DFT results

DFT-LDA run on tetragonal PbSi6Sn in P-42m finished: bulk modulus = 76 GPa
PET-OMAD-S (machine-learned potential) run on LuPdGa2 in Cmmm (remark: doubtful: it relaxed to a cell whose proportions differ from the given one's by over 8%) finished: bulk modulus = 94 GPa
PET-OMat-S (machine-learned potential) run on hexagonal BiGaMn6 in P-6m2 finished: bulk modulus = 71 GPa
PET-MAD-S 1.6 (machine-learned potential) run on Zn4Te3Se in P-43m finished: bulk modulus = 49 GPa